As2 Rh4 Sr1 in P4₂/mnm by r²SCAN → interband ε2 (0.5 eV) 41, interband ε2 (0.75 eV) 36, interband ε2 (1 eV) 34, interband ε2 (1.25 eV) 38, interband ε2 (1.5 eV) 33, interband ε2 (2 eV) 27